Computed values

Y3SbO6 in I2_13, #199; HSE; calculated band gap 3.53 eV
Ta5B6 in Cmmm, #65; r²SCAN; density 13.77 g/cm³; energy above competing phases -1 meV/atom; cohesive energy 7.80 eV/atom; states at Fermi level 0.23 per eV per atom
Rh2LaB2 in I4/mmm, #139, (001) surface; GGA-PBEsol; surface energy 1.57 J/m²
Mn4SiB4 in Immm, #71, (121) surface; r²SCAN; work function 4.74 eV
CuB2O4 in P21/c; r²SCAN; largest atomic moment 0.67 μB; magnetisation 0.00 T; lead of parallel spins over the best other order -38 meV per magnetic atom
ZnNi12O16H10F4 in Cm, #8; r2SCAN+U; bulk modulus 98 GPa
half-Heusler MgCuSb in F-43m; r²SCAN; shear modulus 44 GPa; Young's modulus 110 GPa
Y3IrGe2 in Pnma; r²SCAN; largest atomic moment 0.05 μB; magnetisation 0.03 T; size of the spin polarisation at Fermi level 44 %; lead of parallel spins over the best other order 4 meV per magnetic atom
CuBaGeO in P4/nmm, #129; r2SCAN+rVV10; formation energy -1.04 eV per atom
Ir2Ga2Al in I4/mmm; r²SCAN; density 12.99 g/cm³; energy above competing phases 172 meV/atom; cohesive energy 5.24 eV/atom; states at Fermi level 0.41 per eV per atom
ordered Ga1.5Al0.5O3 in Pna2_1, #33; r2SCAN+rVV10, averaged at 300 K; mean hole mass 6.12 mₑ
VNa3O4 in I-42m, #121; r2SCAN+U; bulk modulus 53 GPa
SnCd15Hg8Se8S16 in P1, #1; r2SCAN+rVV10; density 5.97 g/cm³; energy above competing phases 47 meV/atom; cohesive energy 2.64 eV/atom
Zr4PbO2 in P63/mmc; r²SCAN; formation energy -1.60 eV per atom
GaIn13MnMgLiAs16 in P1, #1, (001) surface; r2SCAN+rVV10; surface energy 0.69 J/m²
PdBi2 in I4/mmm; r²SCAN; density 11.50 g/cm³; cohesive energy 3.04 eV/atom; states at Fermi level 0.43 per eV per atom [expt.: density 11.87 g/cm³ (β, X-ray density)]
TcMo16Zn6LiO56 in P1, #1; r²SCAN; bulk modulus 14 GPa
AcTe3 in Cmcm; vdW-DF-cx; volume 33.4 Å³ per atom
ZnGa4SnSi3O15 in P21/m; HSE; net magnetic moment 0.00 μB per atom
AuMnSe2 in P6_3/mmc, #194, (10-10) surface; r²SCAN; work function 5.45 eV
PbCs in I4_1/acd, #142, (211) surface; r2SCAN+rVV10 (remark: perhaps lowered by a distortion); surface energy 0.32 J/m²
LaP3N6 in Pa-3, #205; r²SCAN; calculated band gap 3.30 eV
Sr8Bi12O25 in Pmm2; r2SCANh; net magnetic moment 0.00 μB per atom
HgHf2 in I4/mmm, #139; r²SCAN; density 14.35 g/cm³; energy above competing phases -37 meV/atom; cohesive energy 4.56 eV/atom; states at Fermi level 0.70 per eV per atom
TaTmC2 in Pnma, #62; r²SCAN; volume 13.4 Å³ per atom
ReIrAl3 in P4/mmm; r²SCAN; volume 13.9 Å³ per atom
La6AsS5 in C2/m, #12; GGA-PBEsol; density 5.88 g/cm³; energy above competing phases 1 meV/atom; states at Fermi level 0.50 per eV per atom
Tl2AgAlF6 in Fm-3m; HSE; calculated band gap 5.02 eV
Zn5Ge4Ta2O18 in R-3, #148; r2SCANh; calculated least direct gap 4.85 eV; density 7.03 g/cm³; energy above competing phases 64 meV/atom
Mo2La3N6 in I4/mmm, #139, (101) surface; r²SCAN; work function 2.99 eV
HfNi15Cu14H16 in P4; HSE; calculated band gap 0.00 eV
SrPdO3 in Pnma; r2SCAN+rVV10; elongation of the equilibrium shape 1.07; flatness of the equilibrium shape 1.22; share of the equilibrium shape on its main form of face 31 %; mean surface energy of the equilibrium shape 1.48 J/m²; formation energy of a 5 nm particle -1.564 eV per atom; sphericity of the equilibrium shape 0.93